Simulation summary

ordered GaAs0.75P0.25 (space group Cm), (001) in-plane biaxial strain of -3%, no out-of-plane cell relaxation | PBE+D3+SOC | hole effective mass (harmonic mean over directions): 0.172 m0
Mo2S3Se (space group P21/m), +1.5% uniaxial strain along [010] | PBE+D3(BJ) | hole effective mass (harmonic mean over directions): 0.763 m0 | strain energy Es: 2.312 meV atom⁻¹ | stress along the uniaxial loading direction (positive for tension): 2.882 GPa
ordered Zr0.5Ti0.5S2 (space group P-4m2) | PBEsol (remark: doubtful: the gap is so narrow that the bands may be inverted) | hole effective mass (harmonic mean over directions): 0.251 m0
Au1 Cu1 Li4 Sb2 (space group R3m) | mBJ | hole effective mass (harmonic mean over directions): 0.147 m0